According to r²SCAN+rVV10, a free-standing (100) film of 8 cation layers cut from rock salt (Fm-3m) ZnO (2×2 cell, with 2 H2O taken up on each face per 36 Å² cell) (remark: not checked against measurements) has an energy relative to the bulk wurtzite (P63mc) phase and free H2O at 0 K of 202.2 meV per cation and an energy of the crystal that it was cut from relative to the bulk wurtzite (P63mc) phase of 148.0 meV per cation. At the PBEsol on r²SCAN+rVV10 geometries level, a free-standing (100) film of body-centred-tetragonal AlN, space group P42/mnm, 6 cation layers thick (indexed with a = 5.3 Å, b = 5.3 Å, c = 3.1 Å, (2×1) slab, each surface with 2 adsorbed H<sub>2</sub>O per 33 Å²) (remark: not checked against measurements) shows an energy relative to the bulk wurtzite (P63mc) phase and free H2O at 0 K of -69.6 meV per cation and an energy of the crystal that it was cut from relative to the bulk wurtzite (P63mc) phase of 76.8 meV per cation.